When a Mo interstitial in corundum (Al2O3) (charge +1, spin 1/2, about Ci symmetry, nucleus: Al with 6 O at 1.84 to 1.98 Å, 3.69 Å from the atom with the most spin, mean of 2 alike) is calculated with PBEsol on HSE06 geometries (remark: the sign means little, as η is near 1), the quadrupole coupling eQVzz/h of ²⁷Al is 2.74 MHz.